Relaxed structures from a DFT study of an O vacancy near the interface of HfO2 on Ga-terminated GaAs(001)

They can include metastable forms and reference structures, such as a clean host or a free molecule. Learned potentials proposed many of the starting structures, and made any amorphous part.

A periodic cell (As40Ga48H2Hf38O86, charge +1, net moment 1 μB), relaxed in r2SCAN:
214
Lattice="11.3358 0 0 0 11.3358 0 0.2078 -0.655 27.7449" pbc="T T T"
Ga 5.505 8.3 0.246
Ga 3.367 10.844 0.201
Ga 8.336 0.231 0.361
Ga 5.92 2.764 0.447
Ga 11.063 3.049 0.375
Ga 2.504 5.552 0.47
Ga 0.411 8.175 0.588
Ga 8.717 5.592 0.78
As 4.39 1.271 1.62
As 7.189 9.692 1.593
As 9.974 1.359 1.768
As 4.218 6.865 1.759
As 1.697 9.819 1.778
As 1.355 4.05 1.899
As 7.209 4.148 1.952
As 10.155 7.031 2.024
Ga 0.161 11.23 3.119
Ga 5.82 11.161 3.089
Ga 2.947 2.654 3.152
Ga 5.705 5.585 3.237
Ga 8.621 8.475 3.227
Ga 8.615 2.686 3.314
Ga 2.928 8.329 3.261
Ga 0.123 5.532 3.409
As 7.172 1.237 4.614
As 1.535 1.274 4.599
As 4.331 4.104 4.604
As 7.183 6.997 4.601
As 4.381 9.793 4.58
As 10.069 9.864 4.605
As 9.997 4.113 4.726
As 1.559 6.959 4.736
Ga 5.775 2.695 6.02
Ga 5.775 8.398 6.035
Ga 2.947 11.182 6.025
Ga 8.631 -0.107 6.052
Ga 0.126 2.686 6.061
Ga 2.972 5.524 6.097
Ga 8.561 5.56 6.072
Ga 0.102 8.407 6.063
As 4.364 1.282 7.423
As 10.004 6.98 7.444
As 7.199 9.804 7.435
As 10.041 1.293 7.487
As 1.537 4.1 7.457
As 7.167 4.12 7.485
As 4.385 6.97 7.479
As 1.526 9.799 7.491
Ga 0.095 5.532 8.821
Ga 0.103 -0.124 8.925
Ga 5.783 -0.116 8.852
Ga 2.984 2.708 8.851
Ga 8.62 2.709 8.905
Ga 5.774 5.559 8.925
Ga 2.947 8.369 8.909
Ga 8.584 8.387 8.856
As 1.591 1.312 10.267
As 7.189 1.272 10.3
As 4.351 4.119 10.312
As 10.04 4.162 10.292
As 1.515 6.885 10.257
As 7.189 7.011 10.315
As 4.391 9.816 10.292
As 9.951 9.793 10.289
Ga 0.219 2.771 11.64
Ga 11.37 8.296 11.579
Ga 2.995 -0.085 11.71
Ga 5.787 2.701 11.705
Ga 8.618 5.599 11.699
Ga 8.503 -0.192 11.791
Ga 2.907 5.497 11.756
Ga 5.79 8.441 11.765
As 10.114 1.32 12.906
As 1.524 9.685 12.861
As 7.194 4.194 13.103
As 4.353 6.981 13.075
As 4.403 1.338 13.195
As 9.98 6.991 13.156
As 1.528 4.08 13.263
As 7.079 9.786 13.362
Ga 11.21 10.875 14.086
Ga 8.621 2.618 14.238
Ga 2.775 8.267 14.39
Ga 5.589 5.436 14.469
Ga 0.273 5.799 14.484
Ga 6.014 0.29 14.739
Ga 3.265 2.945 14.653
Ga 8.738 8.487 14.677
O 7.571 1.286 14.92
O 9.85 9.943 14.956
O 1.619 6.965 15.056
O 4.288 4.359 15.31
H 3.284 9.275 15.476
O 0.625 -0.158 15.756
O 9.086 2.956 16.027
O 3.151 1.978 16.182
O 5.977 6.008 16.183
O 11.135 5.414 16.265
O 8.247 7.753 16.338
O 10.895 8.087 16.5
O 5.869 0.754 16.559
O 5.511 9.028 16.708
Hf 7.868 1.452 17.011
Hf 10.511 10.166 16.96
Hf 1.708 0.887 17.071
Hf 1.37 6.95 17.123
O 3.441 7.194 17.062
O 8.797 -0.207 17.207
O 0.791 2.73 17.165
O 3.395 -0.244 17.335
Hf 10.431 3.796 17.283
Hf 4.236 5.217 17.254
Hf 6.459 7.53 17.418
O 2.208 5.11 17.65
Hf 3.768 9.175 17.691
O 1.671 8.937 17.765
Hf 9.73 7.319 17.908
Hf 4.602 1.428 18.022
O 11.406 0.248 18.212
O 4.09 3.475 18.302
O 9.253 5.297 18.282
O 6.615 2.072 18.587
O 9.222 2.322 18.551
O 5.325 6.13 18.685
O 10.31 9.142 18.758
Hf 1.977 3.544 18.898
O 0.194 6.898 18.878
O 7.905 7.828 18.874
O 2.471 1.539 19.009
O 11.27 3.867 19.206
O 4.937 8.561 19.286
O 4.941 0.236 19.543
Hf 0.897 8.973 19.669
Hf 10.591 1.14 19.841
O 2.521 7.329 20.041
O 2.699 10.093 20.077
Hf 9.617 4.716 20.173
Hf 7.65 2.134 20.307
O 8.822 0.461 20.416
Hf 4.489 6.803 20.502
O 2.271 4.574 20.626
O 0.207 10.748 20.682
O 7.697 4.145 20.803
Hf 7.934 8.096 20.813
Hf 4.837 10.035 20.771
Hf 2.304 0.455 21.14
O 0.789 1.891 21.066
O 9.711 2.765 21.09
O 9.248 6.551 21.076
O 4.994 4.831 21.244
O 6.757 9.718 21.244
O 6.432 6.869 21.291
O 11.13 5.101 21.549
Hf 1.433 6.387 21.486
O 0.449 8.186 21.525
O 9.252 9.41 21.619
O 6.765 1.185 21.845
O 3.517 2.191 21.77
O 4.369 8.362 21.953
O 4.101 -0.116 22.23
Hf 8.056 -0.37 22.257
Hf 3.435 4.091 22.278
Hf 6.663 5.056 22.34
Hf 11.258 3.15 22.446
O 3.195 6.239 22.447
Hf 11.06 9.881 22.623
O 1.577 -0.532 22.786
Hf 10.021 6.341 23.069
O 9.87 0.2 23.179
O 1.648 3.886 23.241
O 7.961 6.329 23.31
Hf 4.653 1.411 23.416
O 6.335 3.164 23.413
O 0.664 6.428 23.534
O 9.894 4.269 23.563
O 10.101 8.342 23.736
Hf 4.119 7.668 23.828
O 0.284 2.013 24.047
O 5.52 5.657 24.012
O 7.61 10.261 24.054
O 3.914 3.405 24.243
O 2.958 1.116 24.546
O 6.005 8.007 24.542
O 2.261 8.319 24.523
O 4.332 9.806 24.473
Hf 2.38 10.394 24.719
O 11.455 10.248 24.821
O 5.961 0.803 24.902
Hf 10.506 0.732 25.147
Hf 7.107 2.536 25.108
Hf 1.901 2.93 25.098
O 3.32 6.157 25.24
O 9.617 6.333 25.294
Hf 7.375 6.575 25.255
Hf 6.168 9.835 25.293
O 9.06 2.169 25.355
O 7.744 4.482 25.447
Hf 1.369 6.6 25.419
Hf 9.857 4.31 25.583
O 0.599 4.594 25.596
Hf 9.886 8.806 25.631
Hf 4.713 4.753 25.689
O 7.95 8.387 26.108
O 0.498 1.794 26.459
O 9.487 10.699 26.49
O 5.813 3.056 26.612
O 11.41 7.939 26.571
O 2.446 10.612 26.641
O 3.101 3.886 26.673
O 5.853 6.249 26.682
O 5.087 9.248 27.184
H 8.247 5.882 27.48
O 1.764 6.311 27.521
O 10.036 3.73 27.573

A periodic cell (As40Ga48H2Hf38O86, charge +2), relaxed in r2SCAN:
214
Lattice="11.3358 0 0 0 11.3358 0 0.2078 -0.655 27.7449" pbc="T T T"
Ga 5.49 8.289 0.215
Ga 3.358 10.844 0.171
Ga 11.078 3.068 0.354
Ga 2.493 5.559 0.456
Ga 5.632 3.071 0.554
Ga 0.418 8.183 0.575
Ga 8.73 11.195 0.55
Ga 8.722 5.614 0.773
As 4.382 1.283 1.605
As 7.193 9.64 1.63
As 10.047 1.386 1.818
As 4.229 6.862 1.756
As 1.71 9.824 1.772
As 1.36 4.055 1.898
As 7.216 4.178 1.967
As 10.169 7.036 2.024
Ga 5.847 11.193 3.104
Ga 2.946 2.666 3.173
Ga 0.212 11.223 3.167
Ga 8.596 2.673 3.338
Ga 5.714 5.611 3.273
Ga 2.937 8.329 3.257
Ga 8.645 8.447 3.277
Ga 0.134 5.537 3.41
As 7.177 1.238 4.643
As 1.561 1.282 4.626
As 4.337 4.114 4.613
As 7.194 6.999 4.636
As 4.395 9.799 4.564
As 10.087 9.865 4.622
As 10 4.115 4.716
As 1.57 6.962 4.736
Ga 5.772 2.707 6.043
Ga 5.781 8.41 6.049
Ga 2.971 11.18 6.042
Ga 8.649 -0.113 6.075
Ga 0.128 2.691 6.07
Ga 2.975 5.531 6.107
Ga 8.572 5.552 6.093
Ga 0.118 8.403 6.078
As 4.375 1.282 7.437
As 7.207 9.806 7.445
As 10.051 1.297 7.494
As 1.541 4.104 7.46
As 7.174 4.119 7.497
As 4.391 6.974 7.481
As 10.016 6.978 7.45
As 1.541 9.799 7.495
Ga 0.103 5.53 8.832
Ga 0.114 -0.126 8.931
Ga 5.794 -0.116 8.867
Ga 2.985 2.708 8.858
Ga 8.626 2.705 8.918
Ga 5.778 5.561 8.932
Ga 2.955 8.367 8.919
Ga 8.592 8.382 8.864
As 1.597 1.311 10.27
As 7.197 1.269 10.307
As 4.355 4.118 10.313
As 10.046 4.16 10.295
As 1.524 6.882 10.261
As 7.194 7.01 10.316
As 4.397 9.814 10.296
As 9.96 9.791 10.288
Ga 0.222 2.767 11.645
Ga 11.378 8.292 11.578
Ga 3.002 -0.087 11.712
Ga 5.79 2.696 11.706
Ga 8.621 5.594 11.697
Ga 8.511 -0.197 11.795
Ga 2.912 5.492 11.762
Ga 5.796 8.437 11.768
As 10.12 1.313 12.907
As 1.53 9.683 12.859
As 7.2 4.186 13.096
As 4.361 6.975 13.075
As 9.986 6.986 13.146
As 4.406 1.332 13.194
As 1.531 4.073 13.264
As 7.084 9.782 13.359
Ga 11.216 10.87 14.085
Ga 8.621 2.608 14.234
Ga 2.776 8.257 14.382
Ga 5.591 5.417 14.458
Ga 0.272 5.793 14.478
Ga 6.013 0.28 14.739
Ga 3.263 2.931 14.653
Ga 8.746 8.481 14.661
O 7.563 1.285 14.917
O 9.852 9.94 14.95
O 1.615 6.963 15.047
O 4.286 4.347 15.302
H 3.281 9.275 15.467
O 0.627 -0.167 15.757
O 9.086 2.945 16.022
O 3.151 1.966 16.186
O 5.989 5.978 16.173
O 11.133 5.412 16.262
O 8.262 7.733 16.317
O 10.904 8.086 16.497
O 5.866 0.738 16.561
O 5.532 9.005 16.663
Hf 7.862 1.447 17.006
O 3.445 7.177 17.027
Hf 10.505 10.165 16.954
Hf 1.705 0.877 17.073
Hf 1.371 6.945 17.114
O 8.79 -0.212 17.206
O 0.789 2.725 17.159
Hf 4.237 5.207 17.24
Hf 10.428 3.792 17.271
O 3.397 -0.251 17.351
Hf 6.479 7.511 17.382
O 2.208 5.107 17.642
Hf 3.783 9.158 17.629
O 1.687 8.927 17.762
Hf 9.738 7.312 17.899
Hf 4.598 1.429 18.02
O 11.398 0.245 18.21
O 4.083 3.472 18.299
O 9.247 5.292 18.268
O 6.606 2.073 18.577
O 9.207 2.321 18.553
O 5.323 6.14 18.668
O 10.31 9.137 18.752
Hf 1.966 3.539 18.881
O 0.196 6.889 18.878
O 7.904 7.828 18.852
O 2.457 1.537 19.014
O 11.257 3.856 19.199
O 4.914 8.581 19.262
O 4.925 0.277 19.577
Hf 0.899 8.978 19.656
Hf 10.574 1.138 19.835
O 2.517 7.321 20.025
O 2.682 10.099 20.103
Hf 9.602 4.705 20.155
Hf 7.627 2.127 20.301
O 8.8 0.46 20.416
Hf 4.481 6.812 20.47
O 2.244 4.562 20.621
O 0.189 10.747 20.676
O 7.677 4.142 20.78
Hf 7.926 8.103 20.788
Hf 4.816 10.043 20.755
Hf 2.295 0.464 21.136
O 0.768 1.886 21.069
O 9.688 2.761 21.09
O 9.232 6.548 21.06
O 4.969 4.837 21.223
O 6.737 9.715 21.249
O 6.424 6.873 21.27
O 11.108 5.089 21.544
Hf 1.415 6.385 21.458
O 0.446 8.188 21.512
O 9.236 9.417 21.604
O 3.519 2.189 21.77
O 6.742 1.183 21.857
O 4.354 8.36 21.934
Hf 8.039 -0.37 22.25
O 4.086 -0.126 22.244
Hf 3.412 4.094 22.259
Hf 6.645 5.061 22.302
Hf 11.235 3.14 22.439
O 3.166 6.238 22.437
Hf 11.046 9.879 22.599
O 1.55 -0.513 22.791
Hf 10.005 6.323 23.041
O 9.858 0.209 23.168
O 1.632 3.863 23.24
O 7.95 6.302 23.298
Hf 4.654 1.41 23.4
O 6.337 3.178 23.406
O 0.644 6.416 23.519
O 9.876 4.257 23.57
O 10.079 8.323 23.694
Hf 4.101 7.67 23.797
O 5.501 5.666 23.986
O 0.255 2.007 24.057
O 7.634 10.277 24.075
O 3.906 3.409 24.23
O 2.953 1.119 24.543
O 6.002 8.008 24.498
O 2.239 8.322 24.492
O 4.321 9.798 24.476
Hf 2.373 10.392 24.694
O 11.412 10.229 24.814
O 5.958 0.817 24.923
Hf 10.483 0.72 25.131
Hf 7.089 2.553 25.101
Hf 1.892 2.915 25.087
O 3.298 6.169 25.225
Hf 7.356 6.569 25.229
O 9.602 6.347 25.291
Hf 6.17 9.815 25.272
O 9.025 2.143 25.381
Hf 1.348 6.601 25.395
O 7.738 4.488 25.465
Hf 9.85 4.317 25.58
O 0.585 4.598 25.599
Hf 4.679 4.773 25.647
Hf 9.871 8.759 25.588
O 7.925 8.379 26.097
O 0.488 1.78 26.454
O 5.779 3.095 26.61
O 11.397 7.932 26.561
O 2.422 10.6 26.625
O 9.495 10.637 26.554
O 3.088 3.884 26.666
O 5.833 6.256 26.657
O 5.11 9.266 27.188
H 8.232 5.902 27.49
O 1.772 6.325 27.51
O 10.024 3.728 27.576

A periodic cell (As40Ga48H2Hf38O86, charge -1, net moment 1 μB), relaxed in r2SCAN:
214
Lattice="11.3358 0 0 0 11.3358 0 0.2078 -0.655 27.7449" pbc="T T T"
Ga 3.362 10.845 0.236
Ga 6.191 2.551 0.308
Ga 5.483 8.29 0.306
Ga 10.982 2.969 0.405
Ga 2.473 5.513 0.491
Ga 0.395 8.162 0.608
Ga 8.682 5.568 0.781
As 7.185 9.709 1.548
As 9.743 1.24 1.611
As 4.417 1.304 1.591
As 4.162 6.844 1.775
As 1.649 9.835 1.784
As 1.305 4 1.893
As 7.131 4.15 1.924
As 10.112 7.026 2.026
Ga 0.023 -0.064 3.024
Ga 5.788 11.131 3.034
Ga 2.934 2.607 3.112
Ga 8.581 2.672 3.221
Ga 5.673 5.573 3.229
Ga 8.536 8.478 3.2
Ga 2.881 8.332 3.256
Ga 0.082 5.508 3.389
As 1.466 1.252 4.55
As 7.139 1.233 4.578
As 4.289 4.085 4.593
As 7.14 6.985 4.611
As 4.346 9.791 4.571
As 10.022 9.854 4.579
As 9.948 4.083 4.697
As 1.515 6.945 4.726
Ga 8.592 -0.107 6.015
Ga 0.095 2.675 6.022
Ga 5.745 2.677 5.988
Ga 8.521 5.538 6.046
Ga 0.054 8.406 6.033
Ga 5.74 8.399 6.022
Ga 2.888 11.174 5.983
Ga 2.941 5.511 6.075
As 4.319 1.273 7.398
As 1.498 4.093 7.443
As 9.965 6.97 7.427
As 7.163 9.811 7.427
As 10.009 1.289 7.471
As 7.132 4.104 7.478
As 4.35 6.965 7.473
As 1.486 9.791 7.478
Ga 5.745 -0.11 8.834
Ga 2.955 2.705 8.828
Ga 11.398 5.531 8.803
Ga 8.551 8.386 8.835
Ga 0.069 -0.125 8.906
Ga 8.593 2.703 8.891
Ga 5.748 5.555 8.908
Ga 2.913 8.368 8.893
As 1.564 1.313 10.258
As 7.157 1.274 10.296
As 4.322 4.118 10.302
As 10.013 4.163 10.29
As 1.48 6.883 10.251
As 7.166 7.009 10.31
As 4.361 9.818 10.286
As 9.919 9.791 10.281
Ga 0.2 2.777 11.633
Ga 11.339 8.297 11.575
Ga 2.97 -0.08 11.703
Ga 5.766 2.714 11.7
Ga 2.883 5.499 11.742
Ga 8.598 5.603 11.702
Ga 8.475 -0.19 11.781
Ga 5.767 8.444 11.753
As 10.089 1.328 12.898
As 1.496 9.687 12.856
As 7.168 4.21 13.117
As 4.326 6.986 13.061
As 4.384 1.352 13.192
As 9.956 6.998 13.172
As 1.51 4.09 13.265
As 7.055 9.787 13.363
Ga 11.183 10.881 14.079
Ga 8.607 2.632 14.241
Ga 2.767 8.288 14.39
Ga 5.571 5.478 14.486
Ga 0.266 5.815 14.496
Ga 6.006 0.309 14.73
Ga 3.264 2.973 14.654
Ga 8.708 8.496 14.701
O 7.578 1.282 14.919
O 9.832 9.948 14.96
O 1.627 6.968 15.068
O 4.284 4.385 15.323
H 3.309 9.269 15.468
O 0.61 -0.145 15.742
O 9.074 2.973 16.03
O 3.15 1.997 16.174
O 5.943 6.076 16.198
O 11.123 5.424 16.272
O 8.218 7.791 16.374
O 5.863 0.786 16.544
O 10.885 8.093 16.497
O 5.472 9.086 16.811
Hf 7.869 1.458 17.017
Hf 10.513 10.169 16.962
Hf 1.702 0.901 17.05
Hf 1.375 6.97 17.134
O 3.441 7.236 17.141
O 8.796 -0.2 17.205
O 0.79 2.742 17.154
O 3.38 -0.234 17.292
Hf 10.432 3.801 17.294
Hf 4.233 5.244 17.277
Hf 6.415 7.573 17.49
O 2.205 5.12 17.651
O 1.648 8.964 17.764
Hf 3.739 9.226 17.837
Hf 9.717 7.324 17.91
Hf 4.599 1.418 18.016
O 11.407 0.261 18.198
O 4.098 3.48 18.295
O 9.264 5.303 18.302
O 9.235 2.324 18.542
O 6.619 2.054 18.607
O 5.332 6.109 18.717
O 10.305 9.149 18.759
Hf 1.995 3.551 18.907
O 0.195 6.915 18.871
O 7.911 7.821 18.909
O 2.492 1.54 18.987
O 11.289 3.877 19.204
O 4.999 8.518 19.342
O 4.955 0.128 19.456
Hf 0.89 8.961 19.679
Hf 10.617 1.138 19.845
O 2.739 10.07 20.015
O 2.541 7.336 20.058
Hf 9.642 4.726 20.197
Hf 7.684 2.139 20.315
O 8.854 0.459 20.411
O 2.318 4.59 20.617
Hf 4.513 6.788 20.56
O 0.243 10.745 20.667
O 7.733 4.144 20.833
Hf 4.893 10.016 20.809
Hf 7.961 8.079 20.853
O 0.827 1.889 21.048
Hf 2.333 0.438 21.126
O 9.749 2.761 21.079
O 9.277 6.546 21.103
O 5.044 4.815 21.274
O 6.456 6.86 21.332
O 6.801 9.718 21.254
O 11.172 5.108 21.546
Hf 1.47 6.386 21.523
O 0.471 8.18 21.532
O 9.286 9.405 21.631
O 3.524 2.191 21.749
O 6.796 1.175 21.822
O 4.401 8.367 21.99
O 4.136 -0.099 22.202
Hf 8.098 -0.369 22.274
Hf 3.472 4.083 22.29
Hf 11.299 3.152 22.446
Hf 6.699 5.044 22.405
O 3.248 6.239 22.453
Hf 11.1 9.879 22.642
O 1.637 10.776 22.754
Hf 10.055 6.339 23.111
O 9.91 0.196 23.164
O 1.676 3.913 23.226
O 7.989 6.35 23.342
Hf 4.672 1.421 23.43
O 6.352 3.14 23.422
O 9.928 4.258 23.543
O 0.707 6.436 23.542
O 10.149 8.35 23.757
Hf 4.165 7.678 23.892
O 0.347 2.01 24.022
O 5.551 5.643 24.047
O 7.616 10.236 24.042
O 3.928 3.403 24.241
O 2.984 1.114 24.54
O 4.368 9.815 24.491
O 6.029 7.998 24.64
O 2.295 8.32 24.55
Hf 2.422 10.397 24.741
O 0.194 10.266 24.787
O 5.975 0.792 24.86
Hf 7.132 2.518 25.137
Hf 1.926 2.945 25.105
Hf 10.558 0.739 25.157
O 9.108 2.171 25.311
O 3.345 6.162 25.264
O 9.685 6.285 25.284
Hf 7.415 6.567 25.314
O 7.789 4.463 25.426
Hf 1.396 6.603 25.445
Hf 6.218 9.87 25.357
Hf 9.895 4.272 25.585
O 0.635 4.582 25.581
Hf 4.75 4.736 25.738
Hf 9.933 8.857 25.654
O 8.043 8.355 26.114
O 9.536 -0.593 26.399
O 0.502 1.816 26.457
O 5.813 3.068 26.575
O 11.444 7.959 26.581
O 3.106 3.882 26.678
O 5.88 6.217 26.725
O 2.457 10.634 26.651
O 4.993 9.169 27.193
H 8.279 5.879 27.444
O 1.733 6.276 27.537
O 10.03 3.722 27.574
Ga 8.045 -0.26 27.659

A periodic cell (As40Ga48H2Hf38O86, charge -2), relaxed in r2SCAN:
214
Lattice="11.3358 0 0 0 11.3358 0 0.2078 -0.655 27.7449" pbc="T T T"
Ga 6.311 2.573 0.279
Ga 5.463 8.28 0.321
Ga 3.368 10.844 0.254
Ga 10.955 2.934 0.425
Ga 2.456 5.491 0.501
Ga 0.402 8.16 0.625
Ga 8.684 5.567 0.792
As 9.693 1.192 1.583
As 4.46 1.315 1.576
As 7.184 9.685 1.554
As 4.145 6.828 1.786
As 1.643 9.845 1.797
As 1.298 3.972 1.899
As 7.123 4.179 1.956
As 10.112 7.026 2.039
Ga 11.335 -0.031 3.012
Ga 5.793 11.121 3.02
Ga 2.951 2.579 3.099
Ga 8.589 2.662 3.196
Ga 8.514 8.469 3.214
Ga 5.67 5.588 3.253
Ga 2.875 8.332 3.256
Ga 0.082 5.495 3.388
As 1.468 1.248 4.554
As 7.141 1.231 4.572
As 4.285 4.078 4.596
As 7.135 6.984 4.645
As 4.346 9.79 4.573
As 10.02 9.853 4.578
As 9.942 4.075 4.698
As 1.512 6.941 4.729
Ga 8.591 -0.108 6.008
Ga 0.099 2.675 6.017
Ga 5.746 2.671 5.98
Ga 0.048 8.405 6.026
Ga 5.736 8.41 6.032
Ga 2.884 11.17 5.98
Ga 2.94 5.507 6.073
Ga 8.519 5.527 6.052
As 4.317 1.27 7.397
As 1.495 4.093 7.448
As 9.963 6.968 7.428
As 7.161 9.82 7.436
As 10.008 1.29 7.47
As 7.129 4.095 7.485
As 4.346 6.966 7.476
As 1.481 9.788 7.48
Ga 5.741 -0.103 8.835
Ga 2.955 2.703 8.823
Ga 11.396 5.533 8.802
Ga 8.549 8.386 8.832
Ga 0.066 -0.124 8.902
Ga 8.594 2.701 8.893
Ga 5.748 5.556 8.904
Ga 2.907 8.367 8.892
As 1.562 1.315 10.258
As 7.153 1.279 10.3
As 4.317 4.121 10.298
As 10.013 4.165 10.294
As 1.476 6.885 10.255
As 7.17 7.007 10.311
As 4.354 9.821 10.285
As 9.917 9.793 10.28
Ga 0.204 2.784 11.636
Ga 11.335 8.301 11.575
Ga 2.962 -0.08 11.703
Ga 5.764 2.728 11.695
Ga 2.877 5.497 11.74
Ga 8.603 5.605 11.709
Ga 5.761 8.441 11.741
Ga 8.47 -0.188 11.776
As 10.088 1.332 12.89
As 1.491 9.684 12.863
As 4.327 6.982 13.049
As 7.17 4.215 13.125
As 4.376 1.369 13.181
As 9.957 7.007 13.182
As 1.504 4.104 13.277
As 7.046 9.784 13.352
Ga 11.162 10.874 14.068
Ga 8.609 2.631 14.243
Ga 2.785 8.289 14.387
Ga 5.582 5.5 14.493
Ga 0.268 5.839 14.522
Ga 6.012 0.323 14.687
Ga 3.271 2.998 14.652
Ga 8.688 8.499 14.707
O 7.605 1.258 14.907
O 9.808 9.955 14.958
O 1.655 6.965 15.089
O 4.299 4.401 15.323
H 3.362 9.262 15.438
O 0.575 -0.129 15.728
O 9.052 2.979 16.036
O 3.143 2.036 16.178
O 5.948 6.104 16.202
O 11.092 5.455 16.286
O 8.222 7.807 16.388
O 5.837 0.839 16.484
O 10.917 8.122 16.495
O 5.494 9.13 16.849
Hf 1.665 0.932 17.02
Hf 7.845 1.459 17.017
Hf 10.491 10.183 16.96
O 0.781 2.776 17.116
O 3.329 -0.213 17.173
O 8.766 -0.197 17.207
Hf 1.427 7.014 17.155
O 3.49 7.271 17.19
Hf 10.417 3.817 17.293
Hf 4.241 5.257 17.282
Hf 6.394 7.587 17.529
O 2.212 5.139 17.652
O 1.693 8.99 17.787
Hf 9.736 7.323 17.89
Hf 3.786 9.334 17.904
Hf 4.565 1.39 17.96
O 11.382 0.292 18.179
O 4.094 3.475 18.283
O 9.272 5.309 18.316
O 9.191 2.34 18.545
O 6.569 1.981 18.632
O 5.358 6.063 18.73
O 10.309 9.156 18.747
Hf 2.007 3.556 18.897
O 0.213 6.934 18.866
O 7.93 7.801 18.914
O 2.493 1.529 18.956
O 4.925 -0.148 19.192
O 11.283 3.846 19.197
O 5.037 8.452 19.36
Hf 0.893 8.959 19.682
Hf 10.615 1.148 19.847
O 2.733 10.063 20.025
O 2.545 7.33 20.066
Hf 9.639 4.712 20.207
Hf 7.677 2.133 20.306
O 8.856 0.456 20.404
O 2.324 4.593 20.601
Hf 4.518 6.761 20.565
O 0.241 10.751 20.66
O 7.73 4.132 20.835
Hf 4.905 9.984 20.805
Hf 7.961 8.052 20.86
O 0.828 1.889 21.042
Hf 2.313 0.424 21.145
O 9.748 2.75 21.083
O 9.281 6.529 21.115
O 6.812 9.708 21.229
O 5.05 4.789 21.286
O 6.456 6.837 21.35
O 11.178 5.092 21.54
Hf 1.467 6.382 21.522
O 0.476 8.18 21.531
O 9.287 9.392 21.628
O 3.504 2.193 21.73
O 6.768 1.148 21.782
O 4.402 8.361 21.98
O 4.163 -0.073 22.132
Hf 8.099 -0.379 22.261
Hf 3.464 4.077 22.292
Hf 6.698 5.015 22.432
Hf 11.296 3.138 22.455
O 3.249 6.232 22.451
Hf 11.097 9.868 22.648
O 1.648 10.753 22.75
Hf 10.056 6.317 23.129
O 9.902 0.18 23.163
O 1.668 3.906 23.222
Hf 4.685 1.432 23.419
O 6.352 3.101 23.431
O 7.988 6.332 23.355
O 9.926 4.239 23.538
O 0.712 6.427 23.537
O 10.158 8.338 23.756
Hf 4.141 7.681 23.899
O 0.355 1.985 24.016
O 7.583 10.204 24.001
O 5.548 5.608 24.052
O 3.919 3.393 24.233
O 2.987 1.102 24.518
O 4.337 9.808 24.451
O 2.273 8.318 24.562
O 6.001 7.964 24.662
O 5.961 0.781 24.841
O 0.204 10.262 24.775
Hf 2.408 10.397 24.762
Hf 1.925 2.931 25.105
Hf 10.553 0.729 25.172
Hf 7.118 2.502 25.187
O 9.109 2.16 25.299
O 3.327 6.167 25.258
O 9.716 6.252 25.279
Hf 7.412 6.545 25.33
Hf 6.195 9.861 25.329
O 7.806 4.446 25.428
Hf 1.379 6.589 25.453
Hf 9.9 4.239 25.592
O 0.637 4.564 25.572
Hf 4.734 4.738 25.748
Hf 9.949 8.848 25.658
O 8.078 8.308 26.095
O 9.556 -0.612 26.383
O 0.489 1.813 26.461
O 5.77 3.119 26.556
O 11.454 7.956 26.594
O 3.079 3.876 26.672
O 5.876 6.201 26.736
O 2.466 10.655 26.665
O 4.921 9.108 27.182
Ga 7.814 -0.402 27.393
H 8.292 5.872 27.439
O 1.719 6.257 27.545
O 10.03 3.716 27.586
